Computed values

HISS run on Ti3Si (space group Fm-3m) finished: DOS within ~0.2 eV of EF = 0.274 states/eV per atom, electron spin polarization in an energy window around EF = -34.48 %, largest local spin magnetic moment μ_spin = 1.693 μ_B